Simulation summary

formula & space group & system & theory & result \\
\hline
In2Pd4SrY & No. 187 & - & DFT-r2SCAN & Sr 4d PDOS at EF (states/eV/Sr atom) 0.45; Y 4d PDOS at EF (states/eV/Y atom) 0.71; Pd 4d PDOS at EF (states/eV/Pd atom) 0.19; In 5s PDOS at EF (states/eV/In atom) 0.054; In 5p PDOS at EF (states/eV/In atom) 0.74 \\
B5CoO10Y & No. 14 & - & r2SCAN+U & paramagnetic Curie–Weiss temperature 5.1 K \\
Ir3La2Rh & No. 166 & 193Ir Mössbauer parameters & DFT-r2SCAN & isomer shift at Ir nuclei with respect to a metallic Ir absorber 1.18 mm/s \\
RbPuCl6 & P-31c & - & r2SCAN+rVV10 & calculated Eg^dir 1.25 eV; calculated electronic band gap Eg with SOC included 1.26 eV \\
GdMo16O44 & No. 1 & - & r2SCAN+U & conduction-band effective mass 1.90 mₑ \\
CsMo2O8Rh & No. 164 & - & DFT-r2SCAN & K/G 1.71; longitudinal speed of sound 3.83 km s⁻¹; S-wave velocity VS 2.20 km s⁻¹; mean sound speed 2.44 km s⁻¹; characteristic Debye temperature Θ 272 K; minimum lattice contribution to the thermal conductivity 0.64 W/mK \\
Sr(OH)Br (strontium hydroxide bromide) & No. 12 & - & DFT-r2SCAN & second-order elastic constant C11 40.8 GPa; second-order elastic constant C12 16.1 GPa; second-order elastic constant C13 21.0 GPa; second-order elastic constant C22 58.5 GPa; second-order elastic constant C23 23.0 GPa; second-order elastic constant C33 41.8 GPa \\
BaRh2Bi2 & P21/m & - & r2SCAN+rVV10 & electric field gradient Vzz at Ba -2.26 ×10²¹ V/m²; asymmetry parameter η of the Ba EFG tensor 0.68; Ba quadrupolar coupling constant CQ (absolute value) 12.9 MHz; highest ν_NQR(Ba) 6.92 MHz \\
Bi6GeZr10 & No. 162 & - & DFT-r2SCAN & reflectance at a wavelength of 450 nm 45 %; reflectance at a wavelength of 550 nm 48 %; reflectance at a wavelength of 633 nm 51 %; reflectance at a wavelength of 650 nm 52 % \\
Mg4NiRh & No. 97 & - & DFT-r2SCAN & K0 69 GPa \\
GeIn3Sn2Te6 & No. 12 & - & r2SCAN+rVV10 & mean atoms-in-molecules (AIM) basin volume for In 23.2 Å³; mean atoms-in-molecules (AIM) basin volume for Sn 24.8 Å³; mean atoms-in-molecules (AIM) basin volume for Ge 21.3 Å³; mean atoms-in-molecules (AIM) basin volume for Te 36.0 Å³ \\
Al4CFe8 & No. 25 & - & DFT-r2SCAN & electric field gradient Vzz at C 0.08 ×10²¹ V/m²; asymmetry parameter η of the C EFG tensor 0.95 \\